First-principles data

Calculations on Hg on the Cd site in ordered Cd0.25Zn0.75Te in P1 (sublattice concentration 1/4) with r2SCAN yield an energy of substitution of 0.74 eV. Calculations on Ta substituting for Hf in Sc5HfCu4 in P4/mmm (1 in 4) with r²SCAN+SOC (remark: doubtful: it includes the strain energy of another functional's geometry) yield an energy of substitution of 0.35 eV. With r2SCAN, we obtain for PbZnSeTe in P2/m an a of 7.200 Å, a lattice constant b of 4.204 Å, a c lattice constant of 7.354 Å, a ρ_calc of 7.527 g/cm^3, a mean nearest-neighbour distance of 2.853 Å and a mean Zn–neighbor distance (6 nearest neighbors) of 2.834 Å. With HSE06, we obtain for the (100) surface of CsHO in Pnma (4.4 Å film) a computed minimum direct energy gap of 3.842 eV.